When the (111) facet of MnIr3 (Pm-3m, No. 221) (4.4 Å slab) is calculated with BEEF-vdW, the electron work function is 5.13 eV.
When the (100) facet of Mg5In (Amm2, No. 38) (8.1 Å slab) is calculated with PBEsol, the electron work function is 3.52 eV.
When the (101) facet of Nb4VGa3 (I4/mcm, No. 140) (6.7 Å slab) is calculated with r2SCAN, the electron work function is 3.85 eV.
We ran GAM on the (101) facet of Ti4CuGa5 (P4/m, No. 83) (13.1 Å slab) and found that its electron work function is 3.76 eV.
We ran vdW-DF2 on the (110) facet of IrCu8 (I4/mmm, No. 139) (10.8 Å slab) and found that its electron work function is 4.56 eV.
When the (11-20) surface of In5Te2SeS2 (R-3m) (4.1 Å film) is calculated with r2SCAN, the electron work function is 4.91 eV.
We ran r2SCAN on the (110) facet of Mg3IrAu2 (P4/mmm, No. 123) (11.0 Å slab) and found that its electron work function is 4.24 eV.
We ran HSE06 on the (10-10) facet of HfAuAl (P-62m, No. 189) (17.5 Å slab) and found that its electron work function is 3.98 eV.